Calculated properties

Compound, Case, Theory, Remark, Result
an extra B atom in amorphous Hf41Si11N48, "relaxed from the largest voids, mean over sites", PBEsol on r²SCAN geometries, the same calculation in r2SCAN missed its lab check; a learned potential made the glass; single hops understate the barrier to diffusion, barrier of the easiest single hop 0.79 eV; solution energy at the easiest hop's saddle (against bulk B) 1.30 eV
additional hafnium atom in the amorphous Ni₅₀Zr₅₀ matrix, "inserted into the largest voids, then relaxed, average over sites", r2SCAN meta-GGA, this method missed its lab check; a learned potential made the glass; other atoms move most in some hops; single hops understate the barrier to diffusion, barrier of the easiest single hop 1.23 eV
additional tin atom in the amorphous Zr₄₁Si₁₁N₄₈ matrix, "inserted into the largest voids, then relaxed, average over sites", RPBE on r²SCAN geometries, the same calculation in r2SCAN missed its lab check; a learned potential made the glass; other atoms move most in some hops; single hops understate the barrier to diffusion, barrier of the easiest single hop 1.04 eV; solution energy at the easiest hop's saddle (against bulk Sn) 2.41 eV
additional lanthanum atom in the amorphous W₅₀Si₂₀N₃₀ matrix, "inserted into the largest voids, then relaxed, average over sites", RPBE on r²SCAN geometries, the same calculation in r2SCAN missed its lab check; a learned potential made the glass; other atoms move most in some hops; some hops end in hardly any well; single hops understate the barrier to diffusion, barrier of the easiest single hop 2.87 eV; solution energy at the easiest hop's saddle (against bulk La) 1.46 eV
additional rhenium atom in the amorphous Ru₃₇Ta₃₇N₂₆ matrix, "inserted into the largest voids, then relaxed, average over sites", RPBE on r²SCAN geometries, the same calculation in r2SCAN missed its lab check; a learned potential made the glass; single hops understate the barrier to diffusion, barrier of the easiest single hop 1.40 eV; solution energy at the easiest hop's saddle (against bulk Re) 3.01 eV
additional indium atom in the amorphous Ti₃₈B₂₅N₃₇ matrix, "inserted into the largest voids, then relaxed, average over sites", RPBE on r²SCAN geometries, the same calculation in r2SCAN missed its lab check; a learned potential made the glass; single hops understate the barrier to diffusion, barrier of the easiest single hop 1.75 eV; solution energy at the easiest hop's saddle (against bulk In) 4.05 eV
an extra Mg atom in amorphous Ti38B25N37, "relaxed from the largest voids, mean over sites", r2SCAN meta-GGA, this method missed its lab check; a learned potential made the glass; other atoms move most in some hops; single hops understate the barrier to diffusion, barrier of the easiest single hop 1.53 eV; solution energy at the easiest hop's saddle (against bulk Mg) 1.25 eV
additional palladium atom in the amorphous Ru₇₂B₂₈ matrix, "inserted into the largest voids, then relaxed, average over sites", r2SCAN meta-GGA, this method missed its lab check; a learned potential made the glass; single hops understate the barrier to diffusion, barrier of the easiest single hop 1.84 eV
additional beryllium atom in the amorphous Zr₄₁Si₁₁N₄₈ matrix, "inserted into the largest voids, then relaxed, average over sites", r2SCAN meta-GGA, this method missed its lab check; a learned potential made the glass; the glass settled further at some sites; single hops understate the barrier to diffusion, barrier of the easiest single hop 1.18 eV; solution energy at the easiest hop's saddle (against bulk Be) 0.97 eV
additional zirconium atom in the amorphous Ta₄₀W₃₅Si₂₅ matrix, "inserted into the largest voids, then relaxed, average over sites", PBEsol on r²SCAN geometries, the same calculation in r2SCAN missed its lab check; a learned potential made the glass; some hops don't start from their lowest state; other atoms move most in some hops; the glass settled further at some sites; single hops understate the barrier to diffusion, barrier of the easiest single hop 1.92 eV; solution energy at the easiest hop's saddle (against bulk Zr) 3.12 eV
additional tin atom in the amorphous WSi₂ matrix, "inserted into the largest voids, then relaxed, average over sites", r2SCAN meta-GGA, this method missed its lab check; a learned potential made the glass; a lower path may be missing; single hops understate the barrier to diffusion, barrier of the easiest single hop 1.07 eV; solution energy at the easiest hop's saddle (against bulk Sn) 2.31 eV
additional gallium atom in the amorphous MoN matrix, "inserted into the largest voids, then relaxed, average over sites", r2SCAN meta-GGA, this method missed its lab check; a learned potential made the glass; single hops understate the barrier to diffusion, barrier of the easiest single hop 1.75 eV; solution energy at the easiest hop's saddle (against bulk Ga) 2.20 eV